Simulation summary

InAuBr2 (P3m1) was studied in PET-MAD-S 1.6 (machine-learned potential) (remark: doubtful: it includes the strain energy of another functional's geometry), where its formation energy equals -0.38 eV atom⁻¹.
Within LDA, CuGe₃Te₄ (No. 65) (uniaxial strain ∥ [001]: +0.8%) is found to have a density of states N(E) averaged over approximately EF ± 0.2 eV of 0.384 states/eV per atom, an E_strained − E_unstrained of 0.374 meV atom⁻¹ and a uniaxial stress (tension positive) of 0.636 GPa.
Ru5Pt3 (P-6m2) (+0.8% biaxial strain in the (0001) plane) was studied in PBEsol, where its volume equals 14.1 A^3/atom.
In experiments on unstrained SnO2 (tetragonal, P42/mnm), the band gap is 3.6 eV. Within GLLB-SC, rutile SnO2 (P42/mnm) (+2% biaxial strain in the (001) plane, other dimensions held) is found to have a calculated Eg^dir of 2.197 eV.
Within GFN1-xTB (tight binding), PbSi₄C₃Ge₂ (No. 119) is found to have a density of states N(E) averaged over approximately EF ± 0.2 eV of 0.066 states/eV per atom, a Voigt–Reuss–Hill shear modulus of 65.14 GPa, a Hill Young's modulus EH of 166.2 GPa, an elastic modulus C11 of 229.3 GPa, an elastic modulus C12 of 60.31 GPa and an elastic modulus C13 of 89.43 GPa.
Within PBEsol, In₄P₂BiSb (No. 8) is found to have a formation energy of -0.03 eV atom⁻¹.
zinc metastannate (No. 155) was studied in PBEsol, where its electron effective mass m* equals 0.18 m_e.
Within PBEsol, SnCdPAs (No. 160) (remark: doubtful: differences from other cells or methods may come from unequal k-meshes, smearings or other settings; without LO-TO splitting) is found to have a top zone-centre optical mode of 315 1/cm.
TaRuCo2 (P4/mmm) (+1.8% shear strain between [110] and [001]) was studied in PBE (remark: without LO-TO splitting), where its top zone-centre optical mode equals 234 1/cm.
Al₄GaInN₆ (No. 8) was studied in PET-MAD-S 1.6 (machine-learned potential), where its bulk modulus K equals 191 GPa.
Within PBE, NiRu₄Si₁₀ (No. 87) is found to have a formation energy of -0.39 eV atom⁻¹.
NbWS4 (P-6m2) (+1.5% biaxial strain in the (0001) plane) was studied in r2SCAN+rVV10, where its calculated VBM–CBM gap equals 0.00 eV.
TiNiAl4 (Amm2) was studied in PET-OMat-S (machine-learned potential), where its volume equals 14.7 A^3/atom.
Mn₂Cd₄S₃Se₃ (No. 156) (at the lattice parameters of Cd₄Zn₂S₃Se₃) was studied in PBEsol, where its magnetic moment equals 0.83 μB per atom.
Within PBE, La2RuAlO6 (R-3) (-1% uniaxial strain along [0001]) is found to have a density of states N(E) averaged over approximately EF ± 0.2 eV of 0.469 states/eV per atom, a spin polarization ratio near the Fermi energy of -93.24 %, a max. atomic spin moment ms of 0.738 μB, an E_strained − E_unstrained of 0.717 meV atom⁻¹ and a uniaxial stress (tension positive) of -1.761 GPa.
Within PBEsol, Cd₂PI (No. 156) (under uniaxial strain of +3% in the [112̄0] direction, other dimensions fixed) is found to have an average nearest-neighbour interatomic distance of 2.605 angstrom, a shortest I–X distance (X in the first shell) of 2.979 angstrom and a maximum distance from I to its first-shell neighbors of 2.997 angstrom.